DFT results

GGA-PBEsol gives the (100) surface of W2RuPt (space group I4/mmm) (7.8 Å film) (remark: doubtful) an electronic density of states near the Fermi level (within about 0.2 eV) of 0.907 states/eV per atom.
r²SCAN gives a neutral vacancy on the Ga sublattice (VGa) (8-fold site) in Mg2Ga5 (space group I4/mmm, tetragonal) (28-atom cell, Mg-rich) a defect formation energy of 1.1 eV.
GGA-PBEsol predicts that TaMoFe4 (space group P-3m1, trigonal) (remark: doubtful) has a speed of sound (shear waves, polycrystal) of 3.334 km/s and a Debye temperature derived from elastic moduli of 482.6 K.
r²SCAN predicts that a (10-10)-oriented MgCd3Zn2S6 surface (space group P31m, trigonal) (17.9 Å film) has an E_vac − E_VBM of 6.4 eV.
r²SCAN gives a (010)-oriented ZrNbSi surface (space group Pnma, orthorhombic) (7.2 Å film) a calculated band gap of 0.0 eV.
MACE-MPA-0 (machine-learned potential) predicts that YNbO4 (space group P2/c) has a bulk elastic modulus of 143 GPa.
AM05 predicts that the (100) surface of In4AlP3Sb2 (space group I-4m2) (4.3 Å film) has an EA of 3.6 eV.
HSE predicts that a (010)-oriented Ni5Si surface (space group Cmmm, orthorhombic) (20.4 Å film) (remark: doubtful) has a vacuum work function of 4.6 eV.
DFT-LDA predicts that HfIrCuAl (space group F-43m, cubic) has an electronic density of states near the Fermi level (within about 0.2 eV) of 0.610 states/eV per atom and an average electron speed at the Fermi level of 4.093 10⁵ m/s.
TM gives ZrTiSi4 (space group Pmma) an electronic density of states near the Fermi level (within about 0.4 eV) of 0.295 states/eV per atom.
MS-B86bl gives substitutional Cu on the Ga site (CuGa) in GaAl5 (space group P-6m2, hexagonal) (1 in 4) (remark: doubtful: it includes the strain energy of another functional's geometry) a substitution energy E_sub of 0.1 eV.
r2SCAN+rVV10 gives a (110)-oriented NiCuAl2 surface (space group Fm-3m, cubic) (8.2 Å film) a calculated band gap of 0.0 eV.
BEEF-vdW gives a nanosheet of Mo2ReSSe5 (space group Cm, monoclinic) (1 layer) (remark: doubtful: it includes the strain energy of another functional's geometry) an enthalpy of formation of -0.4 eV atom⁻¹.
HSE gives tau-MnAl (space group P4/mmm) a magnetic moment of 1.8 μ_B/atom.
PET-OMAD-S (machine-learned potential) gives the (10-10) surface of Ru4Pt (space group P63/mmc) (9.4 Å film) a surface energy σ of 2.8 J m-2.
HSE predicts that a (100)-oriented SrPt2ZnGe surface (space group I-4m2, tetragonal) (4.3 Å film) (remark: doubtful: it includes the strain energy of another functional's geometry) has a surface energy σ of 1.0 J m-2.
r2SCAN+rVV10 predicts that a neutral H interstitial in Hf6FeNi (space group C2/m) (32-atom cell) has an electronic density of states near the Fermi level (within about 0.4 eV) of 0.927 states/eV per atom.
r²SCAN predicts that a (001)-oriented Au2Pd3Sn2 surface (space group C2/m, monoclinic) (13.0 Å film) has an average nearest-neighbor distance ⟨d_NN⟩ of 2.721 Å, a height difference between the highest and lowest nuclei in the film of 11.47 Å and a shortest interatomic distance d_min of 2.687 Å.
SevenNet-l3i5 (machine-learned potential) predicts that Fe15GaGe4 (space group P4/mmm, tetragonal) has a modulus of rigidity (Hill average) of 44.84 GPa, a modulus of elasticity (Hill average) of 123.6 GPa, an elastic tensor component C11 of 206.1 GPa, an elastic tensor component C12 of 151.9 GPa, an elastic tensor component C13 of 150.4 GPa and an elastic tensor component C33 of 201.7 GPa.
HISS predicts that Pd5Bi2 (space group P-1, triclinic) has an electronic density of states near the Fermi level (within about 0.4 eV) of 0.344 states/eV per atom.
r²SCAN predicts that Cu3AgHf2P4 (space group Cm, monoclinic) has a volume of 16 Å^3/atom.
r²SCAN predicts that a neutral vacancy on the Co sublattice (VCo) (site 1 of 2) in Co2NiCu (space group I-4m2, tetragonal) (32-atom cell) has an average outward breathing displacement of the defect's nearest neighbours of -0.019 Å and a largest host-atom relaxation distance of 0.091 Å.
GGA-PBEsol predicts that substitutional Ga on the Au site (GaAu) in HfAuAg (space group P4/nmm, tetragonal) (1 in 8) has a substitution energy E_sub of 0.6 eV.
PET-OMat-S (machine-learned potential) predicts that CeIrSb (space group Pnma) has a volume of 22 Å^3/atom.
BEEF-vdW predicts that Pb substituting for Ga in NiGa2O4 (space group I41/amd) (1 in 8) has an electronic density of states near the Fermi level (within about 0.4 eV) of 0.289 states/eV per atom, a spin polarization near E_F of -93.13 %, a total spin magnetic moment of the cell of 7.04 μ_B and a maximum local spin moment of 1.511 μ_B.
r²SCAN predicts that a neutral In-on-Ni antisite defect (InNi) (site 1 of 2) in Ni6InSn (space group P-6m2, hexagonal) (24-atom cell) has an electronic density of states near the Fermi level (within about 0.4 eV) of 0.716 states/eV per atom.
TM predicts that P substituting for Hg in stannite Cu2HgGeS4 (space group I-42m) (1 in 4) (remark: doubtful: it includes the strain energy of another functional's geometry) has a substitution energy E_sub of 1.8 eV.
r2SCAN+D3(BJ) gives Cu substituting for Hg (next to 2 Se and 2 Te) in Cd3Hg2Se4Te (space group P1) (1 in 6) (remark: doubtful: the moment doesn't fit the electron count, so bands are partly filled on this k-mesh) a total spin magnetic moment of the cell of 0.572 μ_B and a maximum local spin moment of 0.141 μ_B.
HSE predicts that La substituting for Y (3-fold site) in Y2PTe (space group R3m) (1 in 14) has an electronic density of states near the Fermi level (within about 0.4 eV) of 0.381 states/eV per atom.
r²SCAN predicts that ScNbFeSi2 (space group C2/m, monoclinic) has a mean interatomic distance between silicon and its 9 nearest neighbouring atoms of 2.608 Å.
HSE gives a neutral vacancy on the Ga sublattice (VGa) (site 5 of 6) in InGa6P2As5 (space group Imm2, orthorhombic) (28-atom cell) a calculated widest gap in the density of states around E_F of 0.993 eV and a calculated gap between the highest occupied and lowest unoccupied levels of 0.000 eV.
PET-OMAD-S (machine-learned potential) predicts that Sr5Ca2 (space group C2/m) has an enthalpy of formation of 0.0 eV atom⁻¹.